Calculated properties

With r2SCAN, we obtain for Mg2TiTaN4 (space group P2/m) an energy width ΔE of the hyperbolic window of 0.34 eV and an average imaginary part of the interband relative permittivity (800–2500 nm) of 0.46.
With r2SCAN, we obtain for KSF₅ (space group Cc, No. 9) an E above hull of 9 meV per atom, an atomization energy per atom of 3.29 eV atom⁻¹ and a density ρ of 2.56 g/cm³.
Calculations on Ti₂FeNiPt₂Ga₂ (space group P-4m2, No. 115) with r2SCAN yield a Drude plasma energy ħΩ_p of 3.10 eV, a √⟨v_F²⟩ of 3.26 ×10⁵ m/s, a ρ0λ product of 17.7 ×10⁻¹⁶ Ω m², a plasma frequency along the direction where it is lowest of 3.08 eV, a maximum plasma frequency of 3.12 eV and a ρλ product along the best axis of 17.2 ×10⁻¹⁶ Ω m².
With r2SCAN, we obtain for LaScMg₂ (space group P4/mmm, No. 123) a real part of the dielectric function at 633 nm of -10 and an imaginary dielectric function ε2(633 nm) of 19.
With r2SCAN, we obtain for Sc3Ru2Cu (space group Cmmm) an average volume of scandium atoms by Bader partitioning of 10.4 Å3, an average volume of ruthenium atoms by Bader partitioning of 23.7 Å3 and an average volume of copper atoms by Bader partitioning of 20.0 Å3.
With r²SCAN+rVV10, we obtain for PaAt4 (space group C2/m) a magnitude of ms(Pa) with SOC of 0.97 Bohr magnetons.
With r2SCAN, we obtain for La₃Co₂Ge₂ (space group Immm, No. 71) a worst-axis resistivity scaling figure of merit ρ0 × λ of 34.2 ×10⁻¹⁶ Ω m² and a transport spin polarization of 2 %.
With r2SCAN, we obtain for Y₅Pt₂In (space group I4/mcm, No. 140) an average spin moment per In atom including induced moments of 0.06 Bohr magnetons.
With r²SCAN+rVV10, we obtain for La₂MnSb₄ (space group P-4m2, No. 115) a nearest-neighbour bond length d(Mn–Sb) of 2.67 Å, a nearest-neighbour Sb–Sb distance of 3.13 Å and a nearest-neighbour bond length d(La–Sb) of 3.33 Å.
Calculations on GaHf3N2 (space group P63/mmc) with r2SCAN yield a bulk modulus of 197 GPa.
Calculations on AuSn₅P₄ (space group I4/mmm, No. 139) with r2SCAN yield a DOS(EF) (with SOC) of 0.40 per eV per atom.
Calculations on CaBi2O(BO3)2 (space group Pnma) with r²SCAN+rVV10 yield an a-axis hole effective mass of 0.53 mₑ, a hole effective mass along the b axis of 1.1 mₑ and a mh* along c of 1.7 mₑ.